Calculated properties

According to ωB97M-V/SMD//B3LYP-D4 with no outer waters, aqueous [SiO(C3H4O3)(OH)2]²⁻ (tetrahedral, singlet, ligand bound by 1 alcohol O; ligand, in any protonation state: L-lactate) has an intrinsic atomic orbital charge on Si of 1.85 e, an intrinsic atomic orbital charge on the L-lactate ligand of -1.47 e, a mean intrinsic atomic orbital charge per hydroxide ligand of -0.57 e, an intrinsic atomic orbital charge on the oxo ligand of -1.24 e and an intrinsic atomic orbital charge on the most positive H of 0.407 e.